Calculated properties

crystal, symmetry, case, functional, result
CoNiSe2, P-3m1, +1% biaxial strain in the (0001) plane, PBEsol, D(E) averaged from about 0.2 eV below to about 0.2 eV above E_F 0.844 states/eV per atom; average Fermi velocity 3.308 10⁵ m/s; E_strained − E_unstrained 1.795 meV atom⁻¹; mean in-plane stress σ_∥ (positive = tensile) 2.228 GPa
carbon dioxide (CO2), #5, -, HSE06@PBE, computed electronic band gap 10.02 eV